PET-OMAD-S (machine-learned potential) predicts that Al3Au5PdZr3 (#44) has an average volume per atom of 17.5 Å³/atom.

DFT (PBEsol) predicts that Nb3WO8 (Pm-3m) (+1.6% uniaxial strain along [111]) has an electronic density of states near the Fermi level (within about 0.4 eV) of 1.040 states/eV per atom, a strain energy of 0.866 meV atom⁻¹ and a uniaxial stress (+ tensile, − compressive) of 2.266 GPa.

r2SCAN meta-GGA predicts that CsMgAs (P4/nmm) has a heat of formation of -0.84 eV atom⁻¹.

DFT (PBEsol) predicts that ZrNbB4 (Pmmm) (1 + 1 superlattice) has an electronic density of states near the Fermi level (within about 0.4 eV) of 0.251 states/eV per atom, an isotropic shear modulus μ (Hill approximation) of 230.4 GPa, an isotropic Young's modulus in the Voigt–Reuss–Hill (VRH) scheme of 540.2 GPa, an intraband plasma frequency ω_p (isotropic average) of 6.461 eV, a (ρλ)_avg over directions of 9.709 10⁻¹⁶ Ω m² and a Voigt-Reuss-Hill Poisson ratio ν_VRH of 0.172.

r2SCAN meta-GGA predicts that ZrHgCu2Se2Te2 (#42) has an average volume per atom of 27.3 Å³/atom.

SG4 gives CuPdSrGe2 (#119) (pressure: 16 GPa) a calculated bandgap of 0.00 eV.

DFT (PBEsol) gives Sc2RuSn (P4/mmm) a room-temperature resistivity of 22.1 micro-ohm cm.

LDA+SOC gives InCuSc (#216) a calculated bandgap of 0.00 eV.